Calculated properties

Within r2SCAN meta-GGA, trigonal BaZrPd₂Sb₂ [P3̄m1] is found to have a mean density of states in a window of roughly ±0.2 eV centred on EF of 0.439 states/eV per atom. tetragonal Nb₂RhCo₂(100) [P4/mbm] (thickness t = 10.1 Å) was studied in HSEsol, where its mean density of states in a window of roughly ±0.2 eV centred on EF equals 0.581 states/eV per atom. An isolated sheet of monoclinic NbSn₃S₈ [P2/m] (2L) was studied in r2SCAN+D3(BJ), where its cleavage energy Ecl equals 0.3 J/m^2. Within DFT (PBEsol), monoclinic Pt₈AgPd₃Ge₄ [Cm] is found to have a mean atomic volume of 15 Å3/atom.